First-principles data

formula, system, functional, remark, adsorption energy penalty vs. the clean surface (positive = weaker binding) [eV]
CH2OH adsorbed on Ru(0001) precovered with 1.9 (MeCp) per nm², 1.59 nm² cell, optB88-vdW//rev-vdW-DF2, the same calculation in rev-vdW-DF2 missed its lab check on clean surfaces; the clean surface's cell may differ in width, 0.02